1. HfTiO4 (hafnium titanate) in No. 13, (001)-oriented surface, film 7.7 angstroms in thickness: HSE06 computed band gap 3.79 eV [observed: HfTiO4 (orthorhombic, Pbcn): optical gap = 3.42 eV (film, as deposited, indirect allowed transition, XPS Hf:Ti 0.48:0.52, optical absorption)]
2. Mg4Se3Te in No. 8: HSE06@PBE computed band gap 2.95 eV
3. (110)-oriented HfN2OTi2 surface in No. 107, film 8.7 angstroms in thickness: PBEsol work function 2.37 eV
4. AlN (aluminium nitride) in No. 216, neutral N vacancy, Al-rich limit, 54-atom supercell: PBE formation energy 2.87 eV
5. S4TiZr in No. 59, Fe on the Ti site, substitution level 1/4: PBE net spin moment of the cell 4 μB, largest spin moment on one atom 2.799 μB
6. SnSiO4 in C2221, (110) surface, 15.3 Å film: r2SCAN mean distance to the nearest neighbour 1.681 Å, distance between the film's outermost nuclei 13.21 Å, shortest distance between two atoms 1.592 Å
7. HgSSeZn in No. 156: PBE+D3 computed band gap 0.15 eV
8. B2NP in No. 160: GFN1-xTB (tight binding) volume 9.0 Å³ per atom
9. Ge3N8Si3 in No. 174, C on the N site (next to 1 Ge and 2 Si), C doping level: 6.25%: RPBE+D3 computed widest gap near the Fermi level 2.091 eV, computed gap between filled and empty levels 0.726 eV
10. CdMg3O6Zn2 in No. 6: r2SCAN formation energy -2.18 eV per atom
11. TaNbC2 in P-6m2, (11-20) surface, 5.5 Å film: PBEsol surface energy 2.30 J/m²
12. (110)-oriented CdTe2Zn surface in No. 122, film 4.5 angstroms in thickness: PBE0@PBE computed smallest direct gap 3.616 eV